DFT results

Formula & Symmetry & System & Method & Remark & Result \\
\hline
Al1 N1 & P6_3mc, no. 186 & substitutional O on the N site at the (11-20) prismatic stacking fault, shift vector 1/2[1-101], supercell charge +1 & r2SCAN meta-GGA & - & QTAIM charge of O in the site adjacent to the fault plane -1.79 e; d_min(O–X) at the site nearest the fault plane, X = any neighboring atom 1.878 Å; oxygen Bader net charge away from the fault (bulk-like site) -1.80 e; shortest interatomic distance to O at a site far from the fault 1.954 Å \\
Li-Ga co-doped wurtzite ZnO with 25% Li and 25% Ga on the cation sites & - & relaxed lattice parameters and positions (zero stress), one Zn24Li12Ga12O48 SQS, no configurational averaging & DFT-LDA & not checked against measurements & thickness-extensional coupling factor squared, k_t² 9.9 % \\
clean cobalt (0001) surface & - & HfCl4 adsorbed on a full inhibitor layer of 3-hexyne (bound by hexyne → C6H9* + ½ H2; 3.4 per nm²), less one molecule per cell,, 1.47 nm² supercell & r²SCAN+rVV10 & - & shortest distance from the molecule's Hf to an inhibitor's H 3.27 Å; h(Hf) of the precursor above the uppermost heavy atom of the unperturbed layer 1.1 Å; adsorbate net charge from Bader analysis -0.04 e \\
Ga1 Sb1 & F-43m, no. 216 & slip by 1/2[1-10] on the (111) plane, slip between the widely spaced atomic planes (shuffle) & r2SCAN meta-GGA & not checked against measurements & unstable SFE with out-of-plane relaxation only 1058 mJ/m²; position of the unstable stacking fault as a fraction of the slip vector (normal relaxation only) 0.5; peak restoring shear stress from the GSFE curve, normal-only relaxation 8.41 GPa \\
amorphous Si3N4 with 4.3×10¹⁴ cm⁻² NH2 and 4.3×10¹⁴ cm⁻² NH & - & bis(tert-butylimido)bis(dimethylamido)molybdenum adsorbed, 2.33 nm² supercell & rev-vdW-DF2//r²SCAN+rVV10 & not checked against measurements; one patch of a glass that a learned potential made; the slab has a lower form & molecular adsorption energy (negative if bound) -0.93 eV \\
ZB InP & - & carbon substitutional on phosphorus, charge -1, defect conc. 1E20 cm-3, w/o free-carrier scattering & HSE06 (partly with r²SCAN force constants) + T-matrix and Boltzmann transport & the same calculation in r2SCAN missed its lab check on dopants that give free carriers & average inverse relaxation time for phonon-defect scattering at 0.5 THz (mass term only) 0.0012 ns⁻¹; average inverse relaxation time for phonon-defect scattering at 1 THz (mass term only) 0.023 ns⁻¹; average inverse relaxation time for phonon-defect scattering at 1.5 THz (mass term only) 0.17 ns⁻¹; average inverse relaxation time for phonon-defect scattering at 2 THz (mass term only) 0.93 ns⁻¹; average inverse relaxation time for phonon-defect scattering at 3 THz (mass term only) 0.89 ns⁻¹ \\
gas-phase reaction Al(CH3CH(CH2)CH3)2(CH2CHCH2) → Al(CH3CH(CH2)CH3)(CH2CHCH2)(CH3) + CH3CHCH2 & - & - & optB88-vdW//PBE0-D3(BJ) & not checked against measurements & enthalpy of reaction at 298 K 71.1 kJ mol⁻¹ \\
zincblende GeSi & F-43m, no. 216 & indium substitutional on germanium, modeled as ordered, q = -1 defects at 1E20/cm³, no phonon scattering by electrons or holes & PBEsol (partly with r²SCAN force constants) + T-matrix and Boltzmann transport & the same calculation in r2SCAN missed its lab check on dopants that give free carriers; the real, disordered material conducts heat much less well & lattice thermal conductivity at 300 K with a boundary scattering length of 20 nm 7.66 W/(m·K); lattice thermal conductivity at 300 K with a boundary scattering length of 100 nm 16.0 W/(m·K); lattice thermal conductivity at 300 K with a boundary scattering length of 1000 nm 30.1 W/(m·K) \\